DFT results

At the r²SCAN+rVV10 level, Sn$_{2}$VS$_{3}$Te$_{3}$ (P3m1) shows a formation energy of -0.42 eV/atom.

According to WC, Zr$_{2}$Ru$_{3}$PtSi$_{2}$Ge (Amm2) (remark: doubtful: the average over energy may be far from the value at the Fermi level itself, and can even change the other way) has a DOS within ~0.2 eV of E$_{F}$ of 0.608 states/eV per atom.

According to rev-vdW-DF2, Hf$_{3}$SSe$_{3}$Te$_{2}$ (Cm) (-1.5% uniaxial strain along [010]) has a DOS within ~0.2 eV of E$_{F}$ of 0.157 states/eV per atom, an elastic strain energy of 1.637 meV/atom and a uniaxial stress (tension positive) of -1.228 GPa.

At the DFT-r2SCAN level, CaTiNb$_{2}$O$_{8}$ (I-4m2) (on the lattice of CaZrNb2O8) shows a median photon energy of the optical transitions of 6.363 eV.